First-principles data

With PBEsol on r2SCAN geometries, we obtain for Ir interstitial migration in Ti<sub>2</sub>AlC (P6<sub>3</sub>/mmc) (remark: not checked against measurements) a migration energy in the (001) plane of 0.67 eV, an upper bound on the 3D migration barrier of 7.22 eV and a dissolution energy of Ir at the rate-limiting saddle point (reference: bulk iridium) of 0.50 eV.
With RPBE, we obtain for diffusion of the pair of substitutional P and a vacancy on Si sites along the Σ5 (310)[001] symmetric tilt grain boundary in fluorite NiSi2 (remark: not checked against measurements; a lower path may exist) a migration energy along [001] of 1.60 eV, a migration energy along [1-30] of 1.84 eV, a migration barrier along the easiest direction, referenced to bulk of 0.32 eV and a migration barrier in the easiest direction minus the bulk's, plus the segregation energy of -0.38 eV.
With PBEsol, we obtain for Pt interstitial migration in alpha-quartz germanium oxide (P3<sub>1</sub>21) (path: the lowest for long-range travel along one line, charge 0) (remark: not checked against measurements) an E<sub>mig</sub> of 0.72 eV.
With r2SCAN, we obtain for diffusion of the pair of substitutional P and a vacancy on Si sites in bulk C11b WSi2 (remark: not checked against measurements) an E<sub>mig</sub> of 0.98 eV.
With PBEsol on r2SCAN geometries, we obtain for In migration by the interstitial mechanism in RuSi (Pm-3m) (remark: not checked against measurements) an activation energy for migration in three dimensions of 3.13 eV and a dissolution energy of In at the rate-limiting saddle point (reference: bulk indium) of 11.23 eV.
Calculations on vacancy diffusion on the Ta sublattice along the (11-22) twin boundary of WC-type TaN with r2SCAN (remark: not checked against measurements; the defect probably lies lower away from the boundary) yield a migration energy along [1-100] of 1.92 eV, a migration energy along [11-2-3] of 1.73 eV, a migration barrier along the easiest direction, referenced to bulk of -0.33 eV and a migration barrier in the easiest direction minus the bulk's, plus the segregation energy of -1.70 eV.
With RPBE on r2SCAN geometries, we obtain for Mg interstitial migration in Ta<sub>4</sub>N<sub>3</sub> (I4/mmm) (NaCl-derived structure with ordered structural vacancies) (remark: not checked against measurements) a migration energy in the (001) plane of 2.30 eV, an upper bound on the 3D migration barrier of 2.78 eV and a dissolution energy of Mg at the rate-limiting saddle point (reference: bulk magnesium) of 9.99 eV.
Calculations on Li interstitial migration in NbSi<sub>2</sub> (niobium disilicide) (P6<sub>2</sub>22) with RPBE on r2SCAN geometries (remark: not checked against measurements) yield a migration energy along [100] of 1.06 eV, an activation energy for migration in three dimensions of 1.37 eV and a dissolution energy of Li at the rate-limiting saddle point (reference: bulk lithium) of 3.45 eV.